A neutral Co interstitial in HfCoSi in Pnma (24-atom cell) was studied in hybrid DFT (HSE06), where its DOS near E$_{F}$ (about ±0.4 eV) equals 0.382 states/eV per atom.

Within DFT (r2SCAN), Mo substituting for Zr (site 2 of 2) in rhombohedral SrHfZr$_{2}$N$_{4}$ in R3m (substituted fraction x = 1/8) is found to have a DOS near E$_{F}$ (about ±0.4 eV) of 0.213 states/eV per atom.

monoclinic TiSn$_{3}$SAsSe$_{6}$ in Cm (close dopant pair) was studied in rVV10, where its DOS near E$_{F}$ (about ±0.4 eV) equals 0.305 states/eV per atom.

Cd substituting for Al (4-fold site) in Ba5InAl5 in P-6m2 (1 in 15) was studied in HSE03 (remark: doubtful: the cells may differ in a second way, such as a distortion that only some of them made, so their differences needn't come from the stated change), where its DOS near E$_{F}$ (about ±0.4 eV) equals 0.576 states/eV per atom.

Within rVV10, neutral Te on the Sn site (next to 5 Se and 1 Te) in monoclinic ordered SnSe$_{1.5}$Te$_{0.5}$ in Pm (cell size N$_{atoms}$ = 24) (remark: doubtful: it relaxed to a cell whose proportions differ from the given one's by over 8%) is found to have a DOS near E$_{F}$ (about ±0.4 eV) of 0.394 states/eV per atom.

Within SG4, Co substituting for Pd in LaPdCuSn2 in Cmme (1 in 6) is found to have a DOS near E$_{F}$ (about ±0.4 eV) of 0.486 states/eV per atom.

Within DFT (PBEsol), a neutral vacancy on the Sr sublattice in cubic Sr$_{3}$InO in Pm$\bar{3}$m (cell size N$_{atoms}$ = 40) is found to have a DOS near E$_{F}$ (about ±0.4 eV) of 0.701 states/eV per atom.

Within DFT (r2SCAN), a neutral Ga vacancy (7-fold site) in Y3Cu2Ga7 in C2/m (36-atom cell) is found to have a DOS near E$_{F}$ (about ±0.4 eV) of 0.367 states/eV per atom.

Within hybrid DFT (HSE06), LaAl2Si2 in Fmmm is found to have a DOS near E$_{F}$ (about ±0.4 eV) of 0.440 states/eV per atom.

Within r2SCAN+rVV10, trigonal HfCo$_{2}$P$_{2}$ in P$\bar{3}$m1 is found to have a DOS near E$_{F}$ (about ±0.4 eV) of 0.671 states/eV per atom.

A neutral native Ga interstitial in tetragonal La$_{2}$Pt$_{3}$NiGa$_{4}$ in P$\bar{4}$m2 (cell size N$_{atoms}$ = 30) was studied in DFT (PBEsol), where its DOS near E$_{F}$ (about ±0.4 eV) equals 0.592 states/eV per atom.

A neutral Ag-on-Ga antisite (5-fold site) in Sr2AgZn4Ga3 in P-4m2 (30-atom cell) was studied in r2SCAN+rVV10, where its DOS near E$_{F}$ (about ±0.4 eV) equals 0.378 states/eV per atom.

B substituting for O (site 2 of 2) in cubic Ba$_{2}$Ir$_{3}$O$_{9}$ in I23 (substituted fraction x = 1/18) was studied in DFT (PBEsol), where its DOS near E$_{F}$ (about ±0.4 eV) equals 0.541 states/eV per atom.

Nb substituting for Ti in hexagonal Ti$_{3}$Cr$_{2}$Si$_{3}$ in P6$_{3}$/mcm (substituted fraction x = 1/12) was studied in r2SCAN+SOC, where its DOS near E$_{F}$ (about ±0.4 eV) equals 0.730 states/eV per atom.

tetragonal Ru$_{2}$CuAl$_{3}$ in P4/nmm was studied in DFT (PBEsol), where its DOS near E$_{F}$ (about ±0.4 eV) equals 0.337 states/eV per atom, its isotropic shear modulus μ (Hill approximation) equals 94.73 GPa, its E$_{VRH}$ equals 243.4 GPa, its single-crystal elastic constant C11 equals 345.6 GPa, its single-crystal elastic constant C12 equals 86.97 GPa and its single-crystal elastic constant C13 equals 133.0 GPa.

Within mBEEF, PdNi5Te3Se5 in Cm is found to have a DOS near E$_{F}$ (about ±0.4 eV) of 0.564 states/eV per atom.

N substituting for C (site 3 of 4) in monoclinic Si$_{2}$C in Cm (8.33% N doping) was studied in DFT (r2SCAN), where its DOS near E$_{F}$ (about ±0.4 eV) equals 0.135 states/eV per atom.

Within HISS, neutral W on the Ti site (14-fold site) in trigonal Ti$_{2}$V$_{5}$W$_{5}$ in P3m1 (cell size N$_{atoms}$ = 36) is found to have a DOS near E$_{F}$ (about ±0.4 eV) of 0.773 states/eV per atom.

Neutral Rh on the Ga site in monoclinic Rh$_{3}$PtGa$_{2}$ in P2/m (cell size N$_{atoms}$ = 24) was studied in r2SCAN+rVV10, where its DOS near E$_{F}$ (about ±0.4 eV) equals 0.808 states/eV per atom.

Neutral Pd on the Fe site in tetragonal Fe$_{4}$RhPd$_{4}$ in I4/mmm (cell size N$_{atoms}$ = 27) was studied in DFT (r2SCAN), where its DOS near E$_{F}$ (about ±0.4 eV) equals 0.652 states/eV per atom, its spin polarisation of the electronic states near the Fermi level equals -54.17 %, its total spin magnetic moment of the cell equals 42.46 Bohr magnetons and its largest single-site spin moment (m$_{max}$) equals 3.360 Bohr magnetons.

Within DFT (r2SCAN), Si substituting for Al in monoclinic Ni$_{4}$Al in C2/m (substituted fraction x = 1/6) is found to have a DOS near E$_{F}$ (about ±0.4 eV) of 1.248 states/eV per atom.

Within DFT (r2SCAN), Sb substituting for As in tetragonal LaRhAsO in P4/nmm (substituted fraction x = 1/8) is found to have a DOS near E$_{F}$ (about ±0.4 eV) of 0.455 states/eV per atom.

Pb substituting for Al in TiNb2Ru4Al in R-3m (1 in 4) was studied in r2SCAN+rVV10, where its DOS near E$_{F}$ (about ±0.4 eV) equals 0.678 states/eV per atom.

Within HSE12, a neutral W vacancy (next to 9 Nb and 5 W) in Nb4W3 in P1 (35-atom cell) is found to have a DOS near E$_{F}$ (about ±0.4 eV) of 0.638 states/eV per atom.

Within DFT (PBEsol), rhombohedral In$_{3}$Sn$_{3}$Se$_{8}$ in R$\bar{3}$m is found to have a DOS near E$_{F}$ (about ±0.4 eV) of 0.404 states/eV per atom.

Pd substituting for Ni (site 1 of 2) in SrNi4O8 in R-3m (1 in 8) was studied in DFT (PBEsol), where its DOS near E$_{F}$ (about ±0.4 eV) equals 0.476 states/eV per atom, its spin polarisation of the electronic states near the Fermi level equals 46.67 %, its total spin magnetic moment of the cell equals 3.974 Bohr magnetons and its largest single-site spin moment (m$_{max}$) equals 0.779 Bohr magnetons.

Within DFT (r2SCAN), a neutral vacancy on the Si sublattice (site 2 of 3) in tetragonal Fe$_{4}$AlSi$_{3}$ in P4/mmm (cell size N$_{atoms}$ = 32) is found to have a DOS near E$_{F}$ (about ±0.4 eV) of 0.764 states/eV per atom.

Bi2Te3-type In2Te3 in R-3m was studied in r2SCAN+D3(BJ), where its DOS near E$_{F}$ (about ±0.4 eV) equals 0.300 states/eV per atom.

Within DFT (r2SCAN), a neutral Si vacancy in YCuSi in P-6m2 (36-atom cell) is found to have a DOS near E$_{F}$ (about ±0.4 eV) of 0.536 states/eV per atom.

Within HSE12s, Hf substituting for Co in L10 CoPt (substituted fraction x = 1/16) is found to have a DOS near E$_{F}$ (about ±0.4 eV) of 0.296 states/eV per atom, a spin polarisation of the electronic states near the Fermi level of -25.92 %, a total spin magnetic moment of the cell of 38.58 Bohr magnetons and a largest single-site spin moment (m$_{max}$) of 2.594 Bohr magnetons.

Cl substituting for N in LaNiN in P42/mmc (1 in 8) was studied in DFT (r2SCAN), where its DOS near E$_{F}$ (about ±0.4 eV) equals 0.483 states/eV per atom.

Within DFT (r2SCAN), Ni substituting for Au (6-fold site) in cubic YAu$_{5}$ in F$\bar{4}$3m (5% Ni doping) is found to have a DOS near E$_{F}$ (about ±0.4 eV) of 0.467 states/eV per atom.